| Formula | Symmetry | Theory | Remark | ΔEf [eV per atom] | expt. |
|---|---|---|---|---|---|
| Cu₃Se₂ | R32, rhombohedral | DFT-PBEsol | - | -0.10 | Cu3Se2 (P-421m): formation enthalpy = -96.8 kJ/mol, or -0.201 eV/atom (298.15 K, mean of direct synthesis calorimetry and electrochemical cell results) |
| Ag₄Au | Immm, orthorhombic | DFT-HSE06 | - | -0.03 | - |
| AgAlTe2 | Amm2 | DFT-HSE06 | doubtful: it includes the strain energy of another functional's geometry | -0.38 | - |
| Ag₄Mo | I4/m, tetragonal | DFT-r2SCAN | - | 0.48 | - |
| Pt₂MoSe₃Te₃ | P3m1, trigonal | rev-vdW-DF2 | - | -0.24 | - |
| AuRbH₂S₂ | Pm, monoclinic | DFT-r2SCAN | - | -0.43 | - |
| PdHf₂Sb₃ | P4̄m2, tetragonal | DFT (LDA) | - | -0.56 | - |
| RbSbSeTe | R3m, rhombohedral | DFT-PBEsol | - | -0.59 | - |
| Ti₂LaKO₆ | P4/mmm, tetragonal | DFT (LDA) | doubtful: it includes the strain energy of another functional's geometry | -3.42 | - |
| Mo₂TiWSe₈ | Imm2, orthorhombic | r2SCAN+rVV10 | - | -0.78 | - |
| Pt₃Te₂ | R32, rhombohedral | DFT-r2SCAN | - | -0.27 | - |
| SnAl₂SrBa₂Se₉ | P3̄m1, trigonal | DFT-HSE06 | doubtful: it includes the strain energy of another functional's geometry | -1.03 | - |